Simulation summary

near-interfacial V_O defect containing 2 added H atoms, a-SiO2 on a-InGaZnO4, in the amorphous InGaZnO4, 3.3 Å away from interface 1
functional: HISS
remark: one site in one model; the glass itself may hold the carrier; the passivant doesn't stay bonded at the defect; includes a wider rearrangement of the stack; an unsure charge correction; the same calculation in HSE06 missed its lab check
+4/+2 trap level above the valence band edge of amorphous InGaZnO4: 3.35 eV

H_i point defect near the interface of a-HfO2 on a-InGaZnO4, on the a-InGaZnO4 side, 1.9 Å from interface 1, bonds to O: 1 at charge +1, 1 at charge -1
functional: TASK
remark: one site in one model; a metastable level in HSE06; the glass itself may hold the carrier; the H stays a proton, with its electrons on the stack's own atoms; a charge may be bound only by the small cell; the same calculation in HSE06 missed its lab check
0/-1 trap level above the valence band edge of amorphous InGaZnO4: 2.46 eV